Simulation summary

Formula; System; Theory; Remark; ETS relative to the gas-phase reactant [eV]
reaction Mo(CH2CHCH2)Cp(CO)2* → Mo(cyclo[CCHCHCHCH])(CH2CHCH2)(CO)2* + H* on Mo(321) precovered with 10.8 O per nm²; lateral cell area: 1.67 nm²; r2SCAN+rVV10//rev-vdW-DF2; "the same calculation in rev-vdW-DF2 missed its lab check on clean surfaces' barriers; the barrier may be far too high, as the path may not begin at the reactant's lowest pose; any barrier to entering the layer is left out"; -0.20
reaction Ir(Me-amd)(CO)2* → Ir(Me-amd)(CO)* + CO* on Ir(111) precovered with 7.4 Si per nm²; 1.61 nm² cell, Me-amd: N,N'-dimethylacetamidinate; optB88-vdW//rev-vdW-DF2; "the same calculation in rev-vdW-DF2 missed its lab check on clean surfaces' barriers; the barrier may be far too high, as the path may not begin at the reactant's lowest pose"; -1.22
reaction Ru(C6H6)(chd)* → Ru(chd)* + C6H6* on Ru(10-15) precovered with 5.9 O per nm²; 1.69 nm² cell, chd: 1,3-cyclohexadiene; optB88-vdW//rev-vdW-DF2; "the same calculation in rev-vdW-DF2 missed its lab check on clean surfaces' barriers; the layer rearranges into a higher form than its reference, and a lower one may exist; the search may have missed a lower arrangement of the layer"; -2.96
the reaction SiH2I2* → SiH2I* + I* on Ni/Si-terminated NiSi(111) precovered with 8.6 CO per nm²; 1.16 nm² cell; rev-vdW-DF2; "this method missed its lab check on clean surfaces' barriers; the layer rearranges into a higher form than its reference, and a lower one may exist"; 1.56
the reaction N2H4* → NH2NH* + H* on Rh(211) precovered with 5.6 Cl per nm²; 1.07 nm² cell; RPBE//rev-vdW-DF2; "the layer rearranges into a higher form than its reference, and a lower one may exist; any barrier to entering the layer is left out"; 0.39
reaction Mo((CH3)3CN)2(N(CH3)2)2* → Mo(CH3C(CH2)(CH3)N)((CH3)3CN)(N(CH3)2)2* + H* on Si-terminated tetragonal MoSi2(112) precovered with 3.6 I per nm²; lateral cell area: 1.65 nm²; optB88-vdW//rev-vdW-DF2; "the same calculation in rev-vdW-DF2 missed its lab check on clean surfaces' barriers; the barrier may be too high, as the path starts above the reactants' lowest state; any barrier to entering the layer is left out"; -0.72
adsorbed Si3H8 splitting into adsorbed SiH3SiH2 and adsorbed SiH3 on the Si-terminated (10-12) facet of TaSi2, precovered with 7.9 CH3O nm⁻²; lateral cell area: 1.53 nm²; rev-vdW-DF2; "this method missed its lab check on clean surfaces' barriers; the layer has a lower arrangement that the search missed; the surface itself rearranges; counts from the reactant's rearranged layer; the top may be too high, as its layer is in a higher form than the reactant's; the search may have missed a lower arrangement of the layer; may include a further rebuilding of the surface; getting through the layer probably has a higher barrier; only an estimate, as no saddle converged"; 1.13
reaction Co(Me-amd)2* → Co(Me-amd)* + Me-amd* on Si-terminated CoSi2(111) precovered with 8.1 Cl per nm²; 1.49 nm² cell, Me-amd: N,N'-dimethylacetamidinate; optB88-vdW//rev-vdW-DF2; "the same calculation in rev-vdW-DF2 missed its lab check on clean surfaces' barriers; the surface itself rearranges; the layer rearranges into a higher form than its reference, and a lower one may exist; only an estimate, as no saddle converged"; 0.94
reaction Ni(dmap)2* → Ni(dmap)* + dmap* on Al/Ni-terminated NiAl(110) precovered with 1.8 CH3CH(CH2)CH3 per nm²; 1.64 nm² cell, dmap: 1-dimethylamino-2-propoxide; rev-vdW-DF2; "this method missed its lab check on clean surfaces' barriers; the path may rise further; any barrier to entering the layer is left out; only an estimate, as no saddle converged; DFT didn't follow the whole path"; -1.86
decomposition of Ti(CH3)Cl3* into Ti(CH2)Cl3* and H* over Si-terminated C54 TiSi2(111) with CH3 preadsorbed at 8.8 × 10¹⁴ cm⁻²; lateral cell area: 1.36 nm²; r2SCAN+rVV10//rev-vdW-DF2; "the same calculation in rev-vdW-DF2 missed its lab check on clean surfaces' barriers; the surface itself rearranges; the layer rearranges into a higher form than its reference, and a lower one may exist; may include a further rebuilding of the surface"; 1.61
the reaction Ru(acac)2(CO)2* → Ru(CH3C(O)CC(CH3)O)(acac)(CO)2* + H* on Al-terminated RuAl(100) precovered with 14.9 Al per nm²; 1.61 nm² cell, acac: acetylacetonate; optB88-vdW//rev-vdW-DF2; "the same calculation in rev-vdW-DF2 missed its lab check on clean surfaces' barriers; the layer is metastable"; -0.12
dissociation of Si3H8* into SiH3SiHSiH3* and H* on the Si-terminated HfSi(210) surface (lattice parameters b < c < a); -; optB88-vdW//rev-vdW-DF2; "the same calculation in rev-vdW-DF2 missed its lab check; the barrier may be too low, as DFT didn't follow the whole path"; -1.63